DFT results

Calculations on an F atom (bonded to W; F-W 1.87 Å) of intact adsorbed WF6 on adsorbate-free Al(111) (coverage 0.91 per nm²) with r2SCAN on r2SCAN+rVV10 geometries (remark: partly dissociated, with a bond stretched by over 18%; at best metastable, as a reacted form is lower) yield a Bader charge of F (ground state) of -0.59 e, a Bader charge of F (with the core hole, counting its charge) of 0.03 e and an adsorbate's gain of Bader electrons with the core hole (which overstates the charge transfer) of 0.79.

Calculations on an F atom (bonded to 3 W of the surface; one of 2 alike) of reacted SF4 (split into S (on W) and 4 × F (on W)) on adsorbate-free W(110) (coverage 0.88 per nm²) with r2SCAN on r2SCAN+rVV10 geometries (remark: other products may be lower) yield a Bader charge of F (ground state) of -0.74 e, a Bader charge of F (with the core hole, counting its charge) of -0.07 e, an adsorbate's gain of Bader electrons with the core hole (which overstates the charge transfer) of 0.43 and a range of the initial-state F 1s shifts over the like atoms (highest less lowest) of 0.20 eV.

With r2SCAN on r2SCAN+rVV10 geometries, we obtain for a surface F atom (bonded to 2 Hf, and to Zr of the adsorbate; 0.4 Å below the adsorbate-free surface's top heavy atom; F-Hf 2.05 to 2.57 Å, F-adsorbate Zr 2.50 Å) beside intact adsorbed Zr(NMe2)4 on fluorinated m-HfO2(-111) at a coverage of 18.3 F atoms nm⁻² (coverage 0.76 per nm²) (remark: the surface is metastable, as it has a lower form; a bond of the surface opens) a Bader charge of F (ground state) of -0.76 e and a Bader charge of F (with the core hole, counting its charge) of -0.04 e.